With RPBE//r2SCAN+rVV10, we obtain for the reaction Ga-O-H* + SiCl4 → Ga-O-SiCl3* + HCl (next cycle's ligand exchange; following O-H* + GaMe3 → O-GaMe2* + CH4 and then O-GaMe2* + H2O → O-GaMe(OH)* + CH4 and then O-GaMe(OH)* + H2O → O-Ga(OH)2* + CH4; the grafted Ga is bonded to one O and one OH of the surface) on α-cristobalite SiO2(101) with 4.9 single silanols per nm² (1.63 nm² cell) (remark: not checked against measurements; the starting surface has a lower form) a ΔE_ads of the pre-reaction complex (negative when bound) of 0.23 eV, a reaction energy with reactants and products at infinite separation of -0.27 eV, a reaction energy from separated reactants to separated products at the most favorable site found of -0.21 eV, a pre-desorption reaction energy E_rxn (vs. separated reactants) of -0.24 eV and a desorption energy of the gas-phase product of -0.03 eV.
Calculations on the etch step (*Si)3SiCl + NH3(g) → (*Si)3Si(NH2) + HCl(g) (NH3 replacing Cl) on Cl-covered Si(111) with one adatom bound to each topmost Si (1.15 nm² surface cell) with rev-vdW-DF2//r2SCAN+rVV10 (remark: not checked against measurements) yield a ΔE_ads prior to reaction (< 0 when bound) of -0.12 eV, a ΔE_rxn with reactants and products at infinite separation of 0.39 eV, an energy change on forming the adsorbed products from the separated reactants of 0.14 eV and a desorption energy of the gas-phase product of 0.25 eV.
With HSE06-D3(BJ)//r2SCAN+rVV10, we obtain for the etch step (*Ge)2(*GeBr)GeBr + F2(g) → (*Ge)2GeBrF + *GeBrF (F2 breaking the Ge-Ge dimer bond) on Ge(100)-(2×1):Br with one Br per dimer atom (1.28 nm² surface cell) (remark: not checked against measurements) a ΔE_ads prior to reaction (< 0 when bound) of 0.06 eV, a reaction energy from separated reactants to product of -5.31 eV and a ΔEr for the best of the sites examined (separated reactants to product) of -6.06 eV.
With rev-vdW-DF2//r2SCAN+rVV10, we obtain for the reaction O-AlMeCl* + H2O → O-AlCl(OH)* + CH4 (co-reactant's ligand exchange; following O-H* + AlMe2Cl → O-AlMeCl* + CH4; the grafted Al is bonded to one O and one OH of the surface) on hydroxylated monoclinic HfO2(-111) surface with terminal and bridging OH densities of 2.3 and 2.3 nm⁻², respectively (1.31 nm² surface cell) (remark: not checked against measurements) an adsorption energy of the reactant before it reacts (negative values mean binding) of -1.28 eV, an energy of the separated products relative to the separated reactants of -1.35 eV, a reaction energy at the most stable site found, from separated reactants to separated products of -1.76 eV, a pre-desorption reaction energy, from separated reactants to adsorbed products of -1.58 eV and a desorption energy of the gaseous product of 0.23 eV.
With HSE06-D3(BJ)//r2SCAN+rVV10 with a ωB97M-V cluster correction, we obtain for the etch step (*N)2(*NH)Si(CH3) + HF(g) → (*N)2(*NH)SiF + CH4(g) (HF replacing CH3) on (0001) surface of β-Si3N4 terminated by NH2 (6.0 nm⁻²) and NH (6.0 nm⁻²) (1.50 nm² surface cell) (remark: not checked against measurements) a ΔE_ads prior to reaction (< 0 when bound) of -0.73 eV, a ΔE_rxn with reactants and products at infinite separation of -1.75 eV, an energy change on forming the adsorbed products from the separated reactants of -1.90 eV and a desorption energy of the gas-phase product of 0.15 eV.
With rev-vdW-DF2//r2SCAN+rVV10, we obtain for the reaction PH3(g) + Cl* → PH2* + HCl(g) (exchange with a surface group; the molecule's H atom bonds to the surface group's Cl atom, and the rest of the molecule stays on the surface) at a surface Ga atom on GaAs (110) surface, otherwise clean (neighbouring As site occupied by H, cell area 1.35 nm²) (remark: not checked against measurements) an adsorption energy of the reactant before it reacts (negative values mean binding) of -0.86 eV, an energy of the separated products relative to the separated reactants of 0.95 eV, a pre-desorption reaction energy, from separated reactants to adsorbed products of 0.60 eV and a desorption energy of the gaseous product of 0.36 eV.
With r2SCAN+rVV10, we obtain for the etch step H(g) → H (on the site's neighbour Si), with none of the surface's bonds parted (the first reaction of H• near the Si-Si back bond of (*Si)2SiCl2; once the site has reacted with 1 Cl2) on chlorine-passivated Si0.5Ge0.5(100)-2×1 surface with a single Cl bonded to every dimer atom (near the site: one Si that starts bonded to Si at 2.33, Si at 2.35, Si at 2.35 and Ge at 2.41 Å, 1.22 nm² cell) (remark: not checked against measurements; includes the strain of a crowded layer; one random arrangement of the alloy) a ΔE_ads prior to reaction (< 0 when bound) of -0.07 eV and a reaction energy from separated reactants to product of -0.83 eV.